| Formula | Space group | Method | Remark | Mixing energy relative to SrO and SrS in the Fm-3m structure [meV atom⁻¹] |
|---|---|---|---|---|
| cubic Sr4SO3 | Pm-3m | PET-OMAD-S (machine-learned potential) | doubtful: the cell and its end members may not have kept one structure | 215.4 |
| tetragonal Sr2SO | P4/mmm | PET-OMAD-S+D3(BJ) (machine-learned potential) | doubtful: the cell and its end members may not have kept one structure | 251.7 |